First-principles data

Formula & Space group & Method & Modulus of rigidity (G) [GPa] & Modulus of elasticity in tension [GPa] \\
\hline
cubic IrHfRb$_2$O$_6$ & Fm-3m & r2SCAN & 112 & 276 \\